monoclinic (P21/c) ZrO2 with Zn on 6.25% of the cation sites and Mo on 6.25% of the cation sites, stress-free, one quasi-random Zr28Zn2Mo2O64 cell
functional: r2SCAN+rVV10
mean Bader charge of Zn: 1.41 e
mean Bader charge of Zr: 2.68 e
mean Bader charge of Mo: 2.85 e
mean Bader charge of O: -1.31 e